Task: estimate the PBEsol result for orthorhombic Al4GaPAs4 [Imm2, #44].
Answer: bulk modulus K 74 GPa

Q: What does LDA give for L12 PdNi3?
A: The density of states within about 0.2 eV of the Fermi energy is 1.653 states/eV per atom, the spin polarization ratio near the Fermi energy is -75.53 % and the maximum local spin moment is 0.654 Bohr magnetons.

Q: What does vdW-DF3-opt2 give for CaO3 [Aea2]?
A: The atomic volume is 12.0 A^3/atom.

Q: What does PBEsol give for Ag2In [Pmmn]?
A: The density of states within about 0.2 eV of the Fermi energy is 0.257 states/eV per atom, the directionally averaged bare plasma frequency is 7.163 eV and the directionally averaged resistivity–mean free path product is 11.80 10⁻¹⁶ Ω m².

Task: estimate the SevenNet-l3i5 (machine-learned potential) result for CsLaS2 [P63/mmc].
Answer: bulk modulus K 34 GPa

Q: What does r2SCAN give for YNbS4 [C2/c]?
A: The E_form is -1.57 eV per atom.

Q: What does PBEsol give for rhombohedral lanthanum zinc hafnium oxide (La2ZnHfO6) [R-3, #148]?
A: The orientationally averaged effective hole mass (harmonic average) is 0.950 m_0.

Task: estimate the PBEsol result for orthorhombic Sc2SSe2 [Immm, #71].
Answer: Debye temperature derived from elastic moduli 348.2 K